Computed values

Q: What does harmonic transition-state theory on rev-vdW-DF2 give for dissociation of adsorbed cyclo[C(CH2CH3)CH2CH2CH2CH2CH] into cyclo[C(CH2CH3)CH2CH2CH2CHCH]* and H* on Mo(321) (remark: this method missed its lab check on barriers)?
A: The log10 k_fwd (s⁻¹) at 200 °C is 11.8, the log10 k_fwd (s⁻¹) at 300 °C is 12.0, the log10 k_fwd (s⁻¹) at 400 °C is 12.2, the 300 °C reverse rate constant per site at unit coverages, log10(k/s⁻¹) is 3.3 and the log10 of the reactive sticking coefficient at 300 °C is 0.0.

Q: What does harmonic transition-state theory on optB88-vdW//rev-vdW-DF2 give for the reaction RuO(PhEt)* → Ru(PhEt)* + O* on Ru(10-11) (PhEt: ethylbenzene) (remark: the same calculation in rev-vdW-DF2 missed its lab check on barriers)?
A: The log10 k_fwd (s⁻¹) at 200 °C is 10.7, the log10 k_fwd (s⁻¹) at 300 °C is 11.2, the log10 k_fwd (s⁻¹) at 400 °C is 11.5 and the 300 °C reverse rate constant per site at unit coverages, log10(k/s⁻¹) is 7.9.

Q: What does harmonic transition-state theory on RPBE//rev-vdW-DF2 give for the reaction Rh(cod)(Cp)* + O* → Rh(cod)* + cyclo[CH(O)CHCHCHCH]* on Rh(111) precovered with 5.1 O per nm² (1.57 nm² cell, cod: 1,5-cyclooctadiene) (remark: the path may rise further; only an estimate, as no saddle converged; may be too fast, as any rise to the separated fragments isn't counted)?
A: The log10 of the site-normalized forward rate constant in s⁻¹ at unit coverages, 200 °C is 1.0, the log10 of the site-normalized forward rate constant in s⁻¹ at unit coverages, 300 °C is 2.9 and the log10 of the site-normalized forward rate constant in s⁻¹ at unit coverages, 400 °C is 4.3.

Q: What does harmonic transition-state theory on optB88-vdW//rev-vdW-DF2 give for the reaction CH3CH2CH2* → CH3CHCH2* + H* on Ir(211) (remark: the same calculation in rev-vdW-DF2 missed its lab check on barriers)?
A: The log10 k_fwd (s⁻¹) at 200 °C is 10.1, the log10 k_fwd (s⁻¹) at 300 °C is 10.6, the log10 k_fwd (s⁻¹) at 400 °C is 10.9 and the 300 °C reverse rate constant per site at unit coverages, log10(k/s⁻¹) is 3.7.

Task: estimate the harmonic transition-state theory on optB88-vdW//rev-vdW-DF2 result for AlCl2F* → AlCl2* + F* on the Al-terminated Al3Ti(110) surface (remark: the same calculation in rev-vdW-DF2 missed its lab check on barriers).
Answer: log10 k_fwd (s⁻¹) at 200 °C 6.7, log10 k_fwd (s⁻¹) at 300 °C 7.9, log10 k_fwd (s⁻¹) at 400 °C 8.7, 300 °C reverse rate constant per site at unit coverages, log10(k/s⁻¹) 11.3 and log10 of the reactive sticking coefficient at 300 °C 0.0

Task: estimate the harmonic transition-state theory on r²SCAN+rVV10//rev-vdW-DF2 result for SiH4* + Br* → SiH3* + HBr* on the Si-terminated C49-TiSi2(021) surface (lattice parameters a < c < b) (remark: the same calculation in rev-vdW-DF2 missed its lab check on barriers; DFT didn't follow the whole path).
Answer: log10 of the site-normalized forward rate constant in s⁻¹ at unit coverages, 200 °C 3.8, log10 of the site-normalized forward rate constant in s⁻¹ at unit coverages, 300 °C 5.3, log10 of the site-normalized forward rate constant in s⁻¹ at unit coverages, 400 °C 6.4 and 300 °C reverse rate constant per site at unit coverages, log10(k/s⁻¹) 10.2

Q: What does harmonic transition-state theory on rev-vdW-DF2 give for C2H4* → 2 CH2* on Si-terminated NiSi2(111) (remark: this method missed its lab check on barriers; the barrier may be too low, as DFT didn't follow the whole path)?
A: The log10 k_fwd (s⁻¹) at 200 °C is -4.1, the log10 k_fwd (s⁻¹) at 300 °C is -1.1, the log10 k_fwd (s⁻¹) at 400 °C is 1.1, the 300 °C reverse rate constant per site at unit coverages, log10(k/s⁻¹) is 6.2 and the log10 of the reactive sticking coefficient at 300 °C is -8.5.

Task: estimate the harmonic transition-state theory on RPBE//rev-vdW-DF2 result for the reaction Al(N(CH3)2)(iPr-amd)* → Al(iPr-amd)* + N(CH3)2* on Al/Ni-terminated NiAl(110) (iPr-amd: N,N'-diisopropylacetamidinate) (remark: the saddle has no imaginary mode on a rigid slab; the saddle is mainly another motion than the bond's breaking).
Answer: log10 k_fwd (s⁻¹) at 200 °C 2.9, log10 k_fwd (s⁻¹) at 300 °C 4.7, log10 k_fwd (s⁻¹) at 400 °C 6.0 and 300 °C reverse rate constant per site at unit coverages, log10(k/s⁻¹) 7.1